First-principles data

Cs2KRhCl6 (space group Fm-3m), neutral Cs-on-K antisite, 40-atom cell, from the pure elements
functional: PBEsol
E_form: 0.45 eV

monoclinic CaTlI3 (space group P2_1/m, No. 11), two-dimensional structure, 1 monolayer
functional: rVV10
energy of cleavage: 0.28 J m⁻²

SrAgCrSe3 (space group P21/m)
functional: PBEsol+DMFT
largest persistent d-electron local moment in the paramagnet: 3.314 Bohr magnetons
largest equal-time local magnetic moment of any d shell: 3.505 Bohr magnetons

orthorhombic ScTi2N2(100) surface (space group Immm, No. 71), film thickness 9.3 Å
functional: r2SCAN
near-Fermi-level density of states (DOS, window half-width ≈ 0.2 eV): 0.693 states/eV per atom

cubic HfCrFeAl (space group F-43m, No. 216)
functional: PBEsol
remark: without LO-TO splitting
maximum zone-center phonon frequency (no LO-TO splitting): 321 cm⁻¹

SrAg4Zn (space group P-6m2)
functional: MACE-MPA-0 (machine-learned potential)
isotropic shear modulus μ (Hill approximation): 20.62 GPa
Young's modulus (Voigt–Reuss–Hill average): 54.69 GPa
C11: 75.10 GPa
C12: 34.71 GPa
C13: 40.65 GPa
C33: 94.66 GPa

tetragonal AlZrTaO6(100) surface (space group P4_2nm, No. 102), film thickness 9.3 Å
functional: HSE06
surface energy: 1.20 J m⁻²

Ca2ZrSnP2N2 (space group P2/m)
functional: GAM
remark: doubtful: the cell and its end members may not have kept one structure
formation energy referenced to the P2/m phases of Ca2ZrSnN4 and Ca2ZrSnP4: 244.5 meV atom⁻¹

Ag2ZnSiO4 (space group Pc), S substituting for O (site 1 of 4), 1 in 16
functional: HSE06
calculated maximum gap around the Fermi energy: 1.749 eV
calculated E_LUMO − E_HOMO: 1.749 eV

PNF2 (space group Cmc21), Sn substituting for P, 1 in 8
functional: TPSSh
calculated maximum gap around the Fermi energy: 3.677 eV
calculated E_LUMO − E_HOMO: 1.107 eV
M_tot per cell: 1 Bohr magnetons
maximum local spin moment: 0.565 Bohr magnetons

rhombohedral Al2PbBr6 (space group R3, No. 146)
functional: r2SCAN+D3(BJ)
directionally averaged hole effective mass (harmonic mean): 1.285 m0
isotropic shear modulus μ (Hill approximation): 4.95 GPa
Young's modulus (Voigt–Reuss–Hill average): 12.68 GPa
C11: 20.95 GPa
C12: 6.12 GPa
C13: 3.51 GPa

thortveitite-type In2Ge2O7 (space group C2/m, No. 12), Cu replacing Ge (Cu_Ge), 1 out of 6
functional: HSE06
cell parameter a: 6.519 angstrom
unit-cell parameter b: 8.952 angstrom
cell length c: 4.990 angstrom
mean dopant–neighbour distance over the 4 closest atoms: 1.849 angstrom
ΔV_atom/V_atom: 0.283 %